hybrid DFT (HSE06) run on monoclinic HfO2 (space group P2_1/c), pair made of Ba substituting for Hf and Ta substituting for Hf, charge -2, spin 1/2, about C1 symmetry, nucleus: Hf with 7 O at 2.04 to 2.24 Å, 4.02 Å from the atom with the most spin (remark: hardly checked against measurements for such a metal; the isotropic part lacks core polarization) finished: ¹⁷⁷Hf HFC principal value A_ii (lowest in magnitude) = 5.03 MHz, principal component of A(¹⁷⁷Hf) with the second-largest magnitude = 5.29 MHz, largest-magnitude principal value of the ¹⁷⁷Hf hyperfine tensor = 6.52 MHz